{"compound": "InGaZnO4 (amorphous)", "system": "O atom (bonded to 1 Ga and 3 Zn at 1.89 to 2.17 Å), pristine structure from quench run 5", "method": "r2SCAN meta-GGA", "remark": "such values missed their lab check; a learned potential made the glass", "¹⁷O quadrupolar coupling constant C_Q [MHz]": 4.48, "EFG asymmetry parameter η": 0.60}